First-principles data

Task: estimate the rev-vdW-DF2 result for the reaction CH3CH* → CH2CH* + H* on Si-terminated TiSi(210) (axes b < c < a) (remark: not checked against measurements).
Answer: surface reaction energy ΔE, each adsorbate in its own cell 0.40 eV

Task: estimate the PBEsol on r2SCAN geometries result for 1/2[1$\bar{1}$0](111) slip in InSb (F$\bar{4}$3m, #216) (shuffle set, 2% biaxial tensile strain in the slip plane) (remark: not checked against measurements).
Answer: γ$_{us}$ (normal and lateral relaxation) 582 mJ/m²

Task: estimate the DLPNO-CCSD(T)/CBS//B3LYP-D4 plus ωB97M-V/SMD solvation result for CH$_3$C(O)OOH + GeF(OH)$_2$(SiH$_3$) → CH$_3$COOH + GeF(OH)$_2$(OSiH$_3$) (in water) (1 M undissociated species in pure water, implicit solvent only) (remark: checked against only a few measurements).
Answer: G(products) − G(reactants) at 25 °C -442.3 kJ mol⁻¹

Task: estimate the rev-vdW-DF2 result for ruthenium replacing one silicon atom in the topmost atomic plane of the cobalt/silicon-terminated (100) surface of CoSi (remark: this method missed its lab check on pure metals).
Answer: energy of the impurity at this site relative to the same kind of site 4.4 Å deep (negative means more stable here) -0.44 eV

Task: estimate the r2SCAN+rVV10 result for a top Al atom (originally bonded to 2 O and 2 F) carrying 2 CO on F-covered amorphous Al$_2$O$_3$ (7.2 F atoms/nm²) (1.11 nm² surface cell) (remark: a state may be metastable; one patch of a glass that a learned potential made; the surface is metastable, as it has a lower form).
Answer: Bader atomic charge of Al 2.60 e, Q$_{Bader}$(ligands, total) -0.03 e, outward displacement of the Al atom 0.10 Å, minimum bond length of the Al atom to the surface 1.74 Å and number of bonds still linking the Al atom to the surface 4

Q: What does DFT (PBEsol) give for P at the coincidence interface of Ru(0001) with bcc Ta(110) (one solute atom per 0.76 nm², matched at 6:5 surface cells, rotated by 19.5°, Ta strained by 0.2% and -1.8%) (remark: not checked against measurements; an idealized interface, with no sites tried inside the Ta)?
A: The minimum segregation energy over all sites, relative to a substitutional site in bulk Ru (negative if bound) is -1.17 eV.

Task: estimate the TASK on r2SCAN geometries result for 3C-SiC (F-43m) with Bi on 0.926% of the Si sites (4.5×10²⁰ cm⁻³) (periodic array of neutral dopants, at the undoped r2SCAN lattice, no spin-orbit coupling) (remark: not checked against measurements).
Answer: band velocity at E$_F$ normalised to the undoped value after correction for band folding by the dopant array 0.99, retained spectral weight (unfolded band, Fermi surface) 99 %, proportion of the band's wavefunction weight on Bi sites at E = E$_F$ 1.8 % and contribution of the replaced host atom to the band at the Fermi surface before doping 0.6 %

Task: estimate the HSE06 ΔSCF on r2SCAN geometries result for the Mg–H complex (Mg$_{\mathrm{Zr}}$–H$_{\mathrm{i}}$) in monoclinic ZrO$_2$ (charge -1, atom: O with 3 Zr at 2.10 to 2.24 Å and 1 Mg at 2.14 Å, 2.1 Å from the defect) (remark: such values missed their lab check).
Answer: O 1s core-level shift relative to the same site in the perfect crystal -0.61 eV and O 1s core-level shift with respect to the site-averaged pristine bulk value -0.36 eV

Task: estimate the r2SCAN with HSE06 band edges result for a Cr interstitial (Cr$_{\mathrm{i}}$) in B-Ta$_2$O$_5$ (remark: a lower state may be missing; less sure for a partly filled d or f shell; an unsure finite-size correction; the carriers may be the host's own; a charge may not be stable; the host's gap is unsure).
Answer: trap level E$_t$ − E$_v$ (+6/+5) 0.62 eV and trap depth E$_c$ − E$_t$ (+6/+5) 4.12 eV

Task: estimate the r2SCAN+rVV10 on rev-vdW-DF2 geometries result for an ordered monolayer of the phosphonic acid C12H27O3P (R-PO(OH)2 → RPO3* + H2, R = dodecyl) on Mo(110) (clean surface) (4.77 molecules per square nanometre, with 1 in the computational cell) (remark: not checked against measurements).
Answer: energy change per molecule on reaction of the gas with the uncoated surface (negative if energy is released) -4.31 eV and φ (uncoated substrate) 4.76 eV

Q: What does rev-vdW-DF2 with spin-orbit coupling give for a 0°-aligned MoSe$_2$/MoSe$_2$ bilayer (bottom layer AbA, top layer BcB) (ε$_{biaxial}$ = -2%, registry given bottom first, anions in caps) (remark: not checked against measurements)?
A: The ΔE$_{VB}$ at K (two highest valence bands) is 52 meV and the average electrostatic potential at the top-layer atoms relative to the bottom-layer atoms is -43.6 mV.

Q: What does transition-state theory with Eckart tunneling on PBE0-D3(BJ)//ωB97X-D3(BJ) give for the gas-phase ligand exchange MoF5 + SiH2Cl2 → MoClF4 + SiH2ClF (remark: not checked against measurements)?
A: The log10 k at 100 °C (high-pressure limit, k in cm³ molecule⁻¹ s⁻¹) is -17.8, the log10 k at 200 °C (high-pressure limit, k in cm³ molecule⁻¹ s⁻¹) is -17.3, the log10 k at 300 °C (high-pressure limit, k in cm³ molecule⁻¹ s⁻¹) is -16.9 and the log10 k at 400 °C (high-pressure limit, k in cm³ molecule⁻¹ s⁻¹) is -16.5.

Q: What does PBE0-D3(BJ)/SMD//B3LYP-D4 give for cleavage of the Si–O bond in Si(CH$_3$)$_2$(OH)-OH, a molecular model of low-k organosilicate glass, by aqueous H$_3$PO$_4$ (3 extra explicit H2O, [etchant] = 1 M, direct route, no adduct) (remark: this method missed its lab check)?
A: The Gibbs energy change ΔG for forming the prereaction complex from the separated reactants at 25 °C is 6.1 kJ mol⁻¹, the G(TS) − G(separated reactants) at 25 °C for forming Si-O, breaking Si-O and transferring 2 H is 89.8 kJ mol⁻¹ and the ΔG of the product complex vs. separated reactants (25 °C) is -3.7 kJ mol⁻¹.

Q: What does DFT (r2SCAN) give for an O atom (bonded to 1 In, 1 Ga and 2 Zn; 2.31 Å from the defect) at an O vacancy (charge 0; the missing O was bonded to 1 In and 2 Ga; nearest metals Ga at 1.4 Å, Ga at 1.5 Å, In at 2.3 Å, In at 3.3 Å and In at 3.7 Å) in amorphous InGaZnO4 (cooled at 270 K/ps) (remark: such values missed their lab check; a learned potential made the glass; includes a lasting rearrangement of the glass)?
A: The NQCC C_Q for ¹⁷O is -0.95 MHz and the quadrupolar asymmetry parameter η$_Q$ is 0.44.

Task: estimate the optB88-vdW on rev-vdW-DF2 geometries result for an ordered monolayer of the thiol C18H38S (R-SH → RS* + ½ H2, R = octadecyl) on Ag(111) (clean surface) (3.97 molecules per square nanometre, with 2 in the computational cell) (remark: this kind of calculation missed its lab check; without the metal adatoms that real thiolates bind; such changes were mostly too negative; noisy by about 0.05 eV).
Answer: ΔΦ -0.73 eV

Q: What does RPBE//rev-vdW-DF2 give for SiHF$_3$(ads) → SiF$_3$(ads) + H(ads) on the Ir(111) surface (remark: the path may rise further; it probably has a faster way to split; only an estimate, as no saddle converged; the reactant is unbound in this method, so this means little; the top lies below the separated reactants or products)?
A: The activation barrier relative to the adsorbed reactant is -0.01 eV.